First-principles data

tetragonal Mo5Si3 (100)/tetragonal Mo5Ge3 (100) stack, coincidence cell 3 | r2SCAN+rVV10 | work of separation (WoS) 4.93 J/m2 | shortest nearest-neighbour distance across the interface 2.52 Å | work function of Mo5Si3 minus that of Mo5Ge3 0.0375 eV